Computed values

According to r²SCAN+SOC, the Sb_Sc^0 defect (next to 4 Sb and 2 Se) in Sb3Sc4Se (Cmmm, #65) (32-atom cell, from the pure elements) (remark: doubtful: it includes the strain energy of another functional's geometry) has a formation enthalpy of 3.57 eV.

According to BEEF-vdW, a neutral Pb-on-Cr antisite in K2PbCr2O8 (R-3m) (26-atom cell, from the pure elements) (remark: doubtful: it includes the strain energy of another functional's geometry) has a formation enthalpy of 10.15 eV.

At the GGA-PBEsol level, the Vac_In^0 defect (site 1 of 3) in ordered Mg0.5Zn1.5LaIn2 (P-4m2, #115) (30-atom cell, from the pure elements) shows a formation enthalpy of 1.62 eV.

At the HSE06 hybrid DFT level, the Vac_Sc^0 defect (9-fold site) in AuRh2Sc5 (Fmmm, #69) (32-atom cell, from the pure elements) (remark: doubtful: it includes the strain energy of another functional's geometry) shows a formation enthalpy of 2.07 eV.

At the r2SCAN meta-GGA level, the Vac_S^0 defect (site 1 of 2) in Ge7S2SeTe4 (Cm, #8) (42-atom cell, from the pure elements) (remark: doubtful: it includes the strain energy of another functional's geometry) shows a formation enthalpy of 1.82 eV.

At the MACE-MPA-0 (machine-learned potential) level, the Vac_Zn^0 defect in Ca2NSbZn (P4/mmm, #123) (30-atom cell, from the pure elements) shows a formation enthalpy of 1.02 eV.

At the r2SCAN meta-GGA level, the Vac_Cd^0 defect (site 2 of 2) in Cd2HgS3 (P3m1, #156) (24-atom cell, from the pure elements) shows a formation enthalpy of 4.23 eV.

At the GGA-PBEsol level, the Vac_Cu^0 defect (site 1 of 2) in AuCu3 (I4/mmm, #139) (32-atom cell, Cu-rich) shows a formation enthalpy of 1.01 eV.

According to PET-OMAD-S (machine-learned potential), the Sb_i^0 defect in ordered Ga0.25Al0.75Sb (Amm2, #38) (32-atom cell, from the pure elements) has a formation enthalpy of 2.27 eV.

At the HSE06 hybrid DFT level, the Vac_Cu^0 defect in CuHf4Rh (P4/mmm, #123) (24-atom cell, from the pure elements) (remark: doubtful: it includes the strain energy of another functional's geometry) shows a formation enthalpy of 1.38 eV.

According to PET-OMat-S (machine-learned potential), a neutral Sc-on-Co antisite in Sc5Co2Te (Fmmm) (32-atom cell, from the pure elements) has a formation enthalpy of 2.20 eV.

According to GGA-PBEsol, the Vac_Zn^0 defect (site 3 of 3) in GaSn3Sr2Zn4 (P-4m2, #115) (30-atom cell, from the pure elements) has a formation enthalpy of 0.53 eV.